Computed values

Ca3Au2Se2 [P-3m1]; DFT (r2SCAN); magnetization M 0.00 μB/atom
InI [Cmcm]; r2SCAN+rVV10; magnetization M 0.00 μB/atom
B2 HfNi; DFT (r2SCAN); magnetization M 0.00 μB/atom
CsAu [Fm3̄m]; r2SCAN+rVV10; magnetization M 0.00 μB/atom
CdIn₂SnN₄ [Pmn2₁]; r2SCAN+rVV10; magnetization M 0.00 μB/atom
Ag₂GeS₃ [Cmc2₁]; DFT (r2SCAN); magnetization M 0.00 μB/atom
CaTiF₅ [C2/c]; r2SCAN+U+rVV10 (remark: the magnetic order is undecided); magnetization M 0.14 μB/atom
CoRu₃ [P6₃/mmc]; DFT (r2SCAN); magnetization M 0.00 μB/atom
Pb₂ZnSF₄ [Pm]; DFT (r2SCAN); magnetization M 0.00 μB/atom
CdSiAs₂ [Pna2₁]; r2SCANh; magnetization M 0.00 μB/atom
Nd₈O₉Se₃ [C2/m]; DFT (r2SCAN) (remark: 4f moments left out); magnetization M 0.00 μB/atom
Tl₂Pb₂Te₃ [R3̄m]; r2SCAN+rVV10; magnetization M 0.00 μB/atom
Ag₂MgO₄ [I4₁/amd]; DFT (r2SCAN); magnetization M 0.00 μB/atom
SnGe₃ [I4̄2d]; hybrid DFT (HSE06); magnetization M 0.00 μB/atom
T2-MgAl2C2 [P-3m1]; r2SCAN+rVV10; magnetization M 0.00 μB/atom
Ag₁₆Hg₇RhSi₈O₃₂ [Cmm2]; DFT (r2SCAN); magnetization M 0.00 μB/atom